First-principles data

B₂CoFeLa (space group I4̄m2, #119) by SevenNet-l3i5 (machine-learned potential) -> bulk modulus 102 GPa
Ba6MoW3O18 (space group R3) by PET-OMAD-S (machine-learned potential) -> bulk modulus 74 GPa
Ir₂SbSnSr (space group P4/nmm, #129) by GGA-PBEsol -> bulk modulus 122 GPa
HfMoPdTi (space group P4mm, #99) by PET-OMAD-S (machine-learned potential) -> bulk modulus 154 GPa
Ti4N (space group Pm-3m) by PET-MAD-S 1.6 (machine-learned potential) -> bulk modulus 157 GPa
Ge₂Nb₂PdPt (space group Pmc2₁, #26) by r²SCAN -> bulk modulus 198 GPa
BaMg5Au2 (space group Immm) by PET-OMAD-S (machine-learned potential) -> bulk modulus 40 GPa
CoNi2Cu (space group R-3m) by EAM (force field) -> bulk modulus 161 GPa
LaNi₄O₁₀Y₃ (space group Pm, #6) by PET-MAD-S 1.6 (machine-learned potential) -> bulk modulus 154 GPa
Ti5S4 (space group I4/m) by PET-OMAD-S (machine-learned potential) -> bulk modulus 100 GPa
Ge₃Nb₄Ta (space group I4/mcm, #140) by GGA-PBEsol -> bulk modulus 197 GPa
FeRh4ZnIn2 (space group P4/mmm) by MACE-MPA-0 (machine-learned potential) -> bulk modulus 163 GPa
AlCuPt₂ (space group Pmmm, #47) by HSEsol -> bulk modulus 225 GPa
ordered BaScCuTe₁.₅Se₁.₅ (space group Cm, #8) by MACE-MPA-0 (machine-learned potential) -> bulk modulus 38 GPa
CrIr₃ (space group P6₃/mmc, #194) by GGA-PBEsol -> bulk modulus 353 GPa
NiPdSnTi (space group F4̄3m, #216) by PET-OMat-S (machine-learned potential) -> bulk modulus 147 GPa
In2TeSe (space group P2/m) by rev-vdW-DF2 -> bulk modulus 23 GPa
Ba₃F₈Ra (space group Pm3̄m, #221) by GGA-PBEsol -> bulk modulus 60 GPa
ordered In₀.₈Ga₀.₂As (space group I4̄, #82) by PET-MAD-S 1.6 (machine-learned potential) -> bulk modulus 56 GPa
La₂Sc₃ (space group R3̄m, #166) by GGA-PBEsol -> bulk modulus 42 GPa
AgCu₂PSe₄ (space group I4̄2m, #121) by GGA-PBEsol -> bulk modulus 70 GPa
Fe5Co3Ni2 (space group C2/m) by MACE-MPA-0 (machine-learned potential) -> bulk modulus 189 GPa
InPd₂Ti₂ (space group P4/mbm, #127) by GGA-PBEsol -> bulk modulus 148 GPa
Ta₄TiW₅ (space group P4/mmm, #123) by GGA-PBEsol -> bulk modulus 251 GPa
MgSc₆Sn (space group P6̄m2, #187) by r²SCAN -> bulk modulus 60 GPa
La8As5S3 (space group R-3m) by GGA-PBEsol -> bulk modulus 77 GPa
Be₆S₅Se (space group P31m, #157) by HSE06+D3 -> bulk modulus 37 GPa
perovskite CaCsH₃ by HSE -> bulk modulus 24 GPa
CuPt₂Ru₅Zn₂ (space group C2, #5) by PET-OMAD-S (machine-learned potential) -> bulk modulus 245 GPa
Cu₂MgSe₄Sn (space group Pmn2₁, #31) by PET-OMat-S (machine-learned potential) -> bulk modulus 53 GPa
elpasolite CuF₆NaRb₂ by GGA-PBEsol -> bulk modulus 45 GPa
CoNi₄ (space group I4/m, #87) by GGA-PBEsol -> bulk modulus 233 GPa